Ti₃O₄ (#11) by DFT-PBE → theoretical density 5.24 g/cm^3, energy above the convex hull of competing phases 22 meV per atom, cohesive energy (E_coh) 6.82 eV atom⁻¹, total density of states (TDOS) at EF 0.18 per eV per atom
PBrCl8 (Cm) by r²SCAN+rVV10 → theoretical density 2.38 g/cm^3, energy above the convex hull of competing phases 73 meV per atom, cohesive energy (E_coh) 2.06 eV atom⁻¹